BaAlRhO4 (P-1)
functional: r²SCAN
density: 5.89 g/cm³
energy above competing phases: 55 meV/atom
cohesive energy: 5.60 eV/atom

Ca2Mn2C3 (C2/m), double counting: fixed, bands: pbesol, kelvin: 600
functional: PBEsol+DMFT at 600 K with a fixed double counting, paramagnetic
paramagnet's gap by DMFT: 0.0 eV
mass enhancement by DMFT: 1.28
electronic heat capacity coefficient γ by DMFT, per formula unit: 10.8 mJ/(mol K²)
paramagnet's largest lasting local moment along one axis by DMFT: 0.27 μB
largest instantaneous local moment along one axis by DMFT: 1.87 μB

W2Ge (P-1)
functional: r²SCAN
net magnetic moment: 0.0 μB per atom

Y2ZnNiSe5 (Cm)
functional: r²SCAN+rVV10
formation energy: -1.4 eV per atom